G0W0 with spin-orbit coupling predicts that Cd3Te2Se (#36) has a calculated VBM–CBM gap of 1.58 eV.
r2SCAN meta-GGA predicts that SmYFe6 (#160) has a B0 of 105 GPa.
r2SCAN meta-GGA gives Sc2GaP (111) (#63) a vacuum work function of 3.98 eV.
r2SCAN+rVV10 predicts that ordered ScSe0.2S0.8 (10-17) (#166) has a vacuum work function of 3.13 eV.
r2SCAN+U predicts that γ-Ca2GeO4 has a B0 of 93 GPa.
r2SCAN+rVV10 gives PdAg7 (#225) a theoretical density of 10.78 g/cm³, a decomposition energy (negative if stable) of -1 meV atom⁻¹, a cohesive energy per atom of 3.37 eV per atom and a Fermi-level density of states of 0.21 per eV per atom.
r2SCAN meta-GGA predicts that Ti3Cu4Al2 (10-10) (#164) has a surface energy of 1.91 J m⁻².
Experimentally, CdSnP2 (I-42d) has a density of 4.86 g/cm³ (chalcopyrite, from lattice constants). r2SCAN+rVV10 predicts that CdSnP2 chalcopyrite has a theoretical density of 4.82 g/cm³, a decomposition energy (negative if stable) of -31 meV atom⁻¹ and a cohesive energy per atom of 3.14 eV per atom.
In the lab, Ba3(PO4)2 (R-3m) shows a formation enthalpy of -3.329 eV/atom (298 K). r2SCAN meta-GGA predicts that palmierite-type Ba3(PO4)2 has a heat of formation of -3.15 eV per atom.
r2SCANh predicts that Sr24Ge7O36(CO4) (#119) has a calculated VBM–CBM gap of 4.53 eV.
r2SCAN+D4 gives Zn2TeCl3 (#14) a heat of formation of -1.14 eV per atom.
the study of a defect (r2SCAN+rVV10, against HSE06's band edges) gives Fe on Cu's site in Cu2InAlTe4 (I-4) a defect formation energy at mid-gap under the most favorable growth conditions of 0.73 eV.
r2SCAN+D4 predicts that Zn(NO3)2·2H2O (#14) has a magnetic moment per atom of 0.00 μB per atom.
r2SCAN meta-GGA predicts that Cu4Mo5O17 (#2) has a depth of the electron polaron state below the conduction band minimum of 0.53 eV and a self-trapping energy of the electron polaron of 0.14 eV.
HSE06 with spin-orbit coupling where it matters, at 300 K gives LaCO (#12) a m*_DOS,e (HSE06) of 3.50 mₑ.
r2SCAN meta-GGA gives ordered Cu2Te2.5Se0.5 (100) (#59) a meta-GGA (r2SCAN) adsorption energy for *H of 0.25 eV.
r2SCAN meta-GGA gives Mn4Co8Ga3Ge (#166) a rigidity modulus of 106 GPa and a Young modulus of 269 GPa.
r2SCAN+rVV10 gives the (0001) surface of C6N16 (P63/m) a surface energy of 0.14 J m⁻².
r2SCAN meta-GGA predicts that the (001) surface of YRh4B4 (P42/nmc) has a meta-GGA (r2SCAN) adsorption energy for *H of -0.64 eV, a meta-GGA (r2SCAN) adsorption energy for *S of -2.358 eV and an E_ads(H) − E_ads(S) (r2SCAN) of 1.71 eV.
HSE06 hybrid DFT gives Sn3SiO5 (#4) a calculated direct gap Eg^dir of 2.60 eV, a calculated energy gap including spin-orbit interaction of 2.30 eV, a theoretical density of 5.25 g/cm³ and a decomposition energy (negative if stable) of 105 meV atom⁻¹.
r2SCAN meta-GGA gives Zr4SiN2H (#63) a theoretical density of 6.42 g/cm³, a cohesive energy per atom of 6.23 eV per atom and a Fermi-level density of states of 0.36 per eV per atom.
HSE06 hybrid DFT gives AgBSe2 (#122) a volume per atom of 19.1 Å³ per atom.
r2SCAN meta-GGA predicts that Pt11GaGe24 (#10) has a rigidity modulus of 51 GPa and a Young modulus of 132 GPa.
r2SCAN meta-GGA predicts that AgCrSe2 (#160) has a heat of formation of -0.58 eV per atom.